First-principles data

Pd₆MnZr (P4/mmm, no. 123)
functional: PBEsol
volume: 15.0 Å³/atom